First-principles data

Within HSE06//r2SCAN+rVV10, the reaction N(surface) + 3 HF(g) → 3 F(surface) + NH3(g) on AlN(10-10), with one F on each top Al and one H on each top N, after replacing 4.3 N per nm² by 3 F each (0.93 nm² cell) (remark: not checked against measurements; a rebuilt layer, which a real surface needn't reach) is found to have a mean ΔE_rxn from zero up to this coverage of -2.83 eV.